First-principles data

isolated slab with 8 metal-atom layers built from bulk non-polar Pbcn Hf₀.₅Zr₀.₅O₂ in the (101) orientation, indexed with a = 4.9 Å, b = 5.7 Å, c = 5.2 Å, alternating Hf/Zr layers, coverage of 3 H₂O per 41 Å² surface cell on each side by r2SCAN+rVV10 (remark: not checked against measurements; sensitive to the arrangement of H; the k-mesh can miss a band edge) => bulk-referenced electron affinity (average of the two surfaces) 1.22 eV
a free-standing (111) film of 4 cation layers cut from brookite (Pbca) TiO2, indexed on a 9.2 × 5.4 × 5.1 Å cell, with 7 H2O taken up on each face per 74 Å² cell by one-shot HSE06 on r2SCAN+rVV10 orbitals and geometries (remark: not checked against measurements; some molecules are loosely bound and turn easily; sensitive to the arrangement of H; one-shot gaps come out too wide in this compound; the k-mesh can miss a band edge) => bulk-referenced electron affinity (average of the two surfaces) 3.40 eV
unsupported (001) nanosheet of 6 cation layers taken from the θ polymorph of Al₂O₃ (C2/m), 11.8 x 2.9 x 5.6 Å reference cell for hkl, uncovered surfaces by r2SCAN+rVV10 (remark: not checked against measurements; the k-mesh can miss a band edge) => bulk-referenced electron affinity (average of the two surfaces) 4.56 eV
unsupported (0001)-oriented slab of 4 cation layers from the P-3m1 hexagonal polymorph of La₂O₃, 2 added peroxo O on every face per 53 Å² cell, 2×2 surface cell, indices w.r.t. the 3.9 × 3.9 × 6.1 Å cell by r2SCAN+rVV10 (remark: not checked against measurements; the k-mesh can miss a band edge) => bulk-referenced electron affinity (average of the two surfaces) 1.26 eV
free-standing (101)-oriented anatase TiO₂ film (I41/amd, 6 cation layers thick), Al,F co-doped 2×1 cell, 1 Al on Ti and 1 F on O per 39 Å² cell, bare, dopants in the middle layers by one-shot HSE06 on r2SCAN+rVV10 orbitals and geometries (remark: not checked against measurements; one-shot gaps come out too wide in this compound; the k-mesh can miss a band edge) => depth of the conduction band minimum below the higher of the two surface vacuum levels 4.26 eV, lower-vacuum-level-side electron affinity 4.16 eV, computed VBM–CBM gap (counting any surface states) 4.19 eV
a free-standing (110) film of 6 cation layers cut from rutile (P42/mnm) TiO2, 2×1 cell, bare, doped with 2 Nd for Ti and 1 O vacancy per 38 Å² cell, dopants in the middle layers by one-shot HSE06 on r2SCAN+rVV10 orbitals and geometries (remark: not checked against measurements; one-shot gaps come out too wide in this compound; the k-mesh can miss a band edge; 4f levels left out) => depth of the conduction band minimum below the higher of the two surface vacuum levels 4.74 eV, lower-vacuum-level-side electron affinity 4.29 eV, computed VBM–CBM gap (counting any surface states) 3.83 eV
a free-standing (001) film of 6 cation layers cut from monoclinic (P21/c) ZrO2, with 3 H2O taken up on each face per 27 Å² cell by HSE06 on r2SCAN+rVV10 geometries (remark: not checked against measurements; sensitive to the arrangement of H; the k-mesh can miss a band edge) => bulk-referenced electron affinity (average of the two surfaces) 1.58 eV
cubic GaN (110) slab model (rock salt, Fm-3m, 10 cation layers, no substrate), 2×2 slab model with a 50 Å² cross section, 5 H₂O added to each of its two faces by one-shot HSE06 on r2SCAN+rVV10 orbitals and geometries (remark: not checked against measurements; sensitive to the arrangement of H; the k-mesh can miss a band edge) => bulk-referenced electron affinity (average of the two surfaces) 2.16 eV
a free-standing (100) film of 6 cation layers cut from cubic (fluorite, Fm-3m) CeO2, with 1 × (O replaced by NH) on each face per 29 Å² cell by HSE06 on r2SCAN+rVV10 geometries (remark: not checked against measurements; sensitive to the arrangement of H; the k-mesh can miss a band edge) => bulk-referenced electron affinity (average of the two surfaces) 4.13 eV
free-standing (111) slab of polar orthorhombic (Pca21) HfO₂ with 3 cation layers, polar axis [001], F-substituted surfaces, 4 O per 45 Å² on each face exchanged for 2 F apiece by HSE06 on r2SCAN+rVV10 geometries (remark: not checked against measurements; it may have no barrier to the lower form; only metastable; the k-mesh can miss a band edge) => bulk-referenced electron affinity (positive polarization face) 4.10 eV, E_vac − E_CBM(bulk) at the negative polar face 4.81 eV
free-standing TiO₂(110) thin film (rutile, P42/mnm, 6 cation layers), 2×1 cell, bare, 2 Sc_Ti + 1 V_O per 38 Å² cell, dopants in the second cation layer by one-shot HSE06 on r2SCAN+rVV10 orbitals and geometries (remark: not checked against measurements; one-shot gaps come out too wide in this compound; the k-mesh can miss a band edge) => electron affinity Eea of the film face nearer the dopant atoms 3.88 eV, electron affinity of the far surface 4.38 eV, computed VBM–CBM gap (counting any surface states) 3.89 eV
a free-standing (101) film of 6 cation layers cut from rutile (P42/mnm) GeO2, 2×1 cell, with 1 × (O replaced by 2 Cl) on each face per 46 Å² cell by r2SCAN+rVV10 (remark: not checked against measurements; the k-mesh can miss a band edge) => electron affinity Eea of the termination with the higher vacuum energy, using the bulk conduction band edge 5.87 eV, E_vac − E_CBM(bulk) at the face with the lower vacuum level 5.82 eV